| Formula | Space group | Method | Result |
|---|---|---|---|
| triclinic C8H20N14Ni | P-1, triclinic | r2SCAN+rVV10 | per-atom electron population of the occupied Ni(3d) states 8.3; band center ε_3d − E_VBM of occupied Ni states -1.80 eV; per-atom electron population of the occupied C(2p) states 2.6; band center ε_2p − E_VBM of occupied C states -5.81 eV; per-atom electron population of the occupied N(2p) states 3.3; band center ε_2p − E_VBM of occupied N states -5.32 eV |
| K2LaAtO6 | Fm-3m | DFT (r2SCAN) | per-atom electron population of the occupied At(6p) states 1.5; band center ε_6p − E_VBM of occupied At states -4.99 eV; per-atom electron population of the occupied O(2p) states 4.9; band center ε_2p − E_VBM of occupied O states -1.57 eV |